Simulation summary

When an isolated neutral Re–Hg atom pair (most stable electronic state found, E = 0 for the dissociated atoms) is calculated with scalar-relativistic CCSD(T) (remark: not checked against measurements; lacks spin-orbit coupling, which matters here), the interaction potential at an internuclear distance of 1.2 Å is 138.0 eV, the interaction potential at an internuclear distance of 1.3 Å is 91.13 eV, the interaction potential at an internuclear distance of 1.4 Å is 61.29 eV, the interaction potential at an internuclear distance of 1.5 Å is 41.88 eV, the interaction potential at an internuclear distance of 2 Å is 6.237 eV and the interaction potential at an internuclear distance of 2.2 Å is 2.766 eV.
When an isolated pair of neutral Ar and Ba atoms (lowest electronic state found, relative to the separate atoms) is calculated with scalar-relativistic CCSD(T) (remark: not checked against measurements), the interaction potential at an internuclear distance of 1.5 Å is 35.19 eV, the interaction potential at an internuclear distance of 1.6 Å is 25.47 eV, the interaction potential at an internuclear distance of 1.8 Å is 13.48 eV, the interaction potential at an internuclear distance of 2 Å is 7.071 eV, the interaction potential at an internuclear distance of 2.2 Å is 3.652 eV and the interaction potential at an internuclear distance of 2.4 Å is 1.874 eV.
We ran scalar-relativistic LDA on an isolated pair of neutral Rb and In atoms (lowest electronic state found, relative to the separate atoms) (remark: not checked against measurements) and found that its interaction potential at an internuclear distance of 0.7 Å is 909.5 eV, its interaction potential at an internuclear distance of 0.8 Å is 552.5 eV, its interaction potential at an internuclear distance of 0.9 Å is 338.8 eV, its interaction potential at an internuclear distance of 1 Å is 214.4 eV, its interaction potential at an internuclear distance of 1.1 Å is 140.4 eV and its interaction potential at an internuclear distance of 1.2 Å is 94.33 eV.
We ran scalar-relativistic ωB97M-V on an isolated neutral Ca–Pd atom pair (most stable electronic state found, E = 0 for the dissociated atoms) (remark: not checked against measurements) and found that its interaction potential at an internuclear distance of 0.6 Å is 931.0 eV, its interaction potential at an internuclear distance of 0.7 Å is 538.4 eV, its interaction potential at an internuclear distance of 0.8 Å is 311.8 eV, its interaction potential at an internuclear distance of 0.9 Å is 186.7 eV, its interaction potential at an internuclear distance of 1 Å is 115.4 eV and its interaction potential at an internuclear distance of 1.1 Å is 72.67 eV.
When an isolated neutral Tc–Sb atom pair (most stable electronic state found, E = 0 for the dissociated atoms) is calculated with scalar-relativistic PBE0 (remark: not checked against measurements), the interaction potential at an internuclear distance of 0.8 Å is 612.3 eV, the interaction potential at an internuclear distance of 0.9 Å is 383.6 eV, the interaction potential at an internuclear distance of 1 Å is 249.3 eV, the interaction potential at an internuclear distance of 1.1 Å is 164.4 eV, the interaction potential at an internuclear distance of 1.2 Å is 108.8 eV and the interaction potential at an internuclear distance of 1.3 Å is 71.77 eV.
When an isolated neutral Al–Rh atom pair (most stable electronic state found, E = 0 for the dissociated atoms) is calculated with scalar-relativistic r2SCAN (remark: not checked against measurements), the interaction potential at an internuclear distance of 1.8 Å is -1.646 eV and the interaction potential at an internuclear distance of 2 Å is -2.858 eV.
When an isolated neutral Kr–Bi atom pair (most stable electronic state found, E = 0 for the dissociated atoms) is calculated with scalar-relativistic PBE0 (remark: not checked against measurements), the interaction potential at an internuclear distance of 0.35 Å is 10190.7 eV, the interaction potential at an internuclear distance of 0.4 Å is 7043.5 eV, the interaction potential at an internuclear distance of 0.45 Å is 4959.9 eV, the interaction potential at an internuclear distance of 0.5 Å is 3544.6 eV, the interaction potential at an internuclear distance of 0.6 Å is 1940.8 eV and the interaction potential at an internuclear distance of 0.7 Å is 1146.0 eV.
When an isolated neutral Al–Sc atom pair (most stable electronic state found, E = 0 for the dissociated atoms) is calculated with scalar-relativistic PBE0 (remark: not checked against measurements), the interaction potential at an internuclear distance of 1.6 Å is 6.479 eV, the interaction potential at an internuclear distance of 1.8 Å is 3.040 eV, the interaction potential at an internuclear distance of 2 Å is 0.855 eV, the interaction potential at an internuclear distance of 2.2 Å is -0.385 eV and the interaction potential at an internuclear distance of 2.4 Å is -0.958 eV.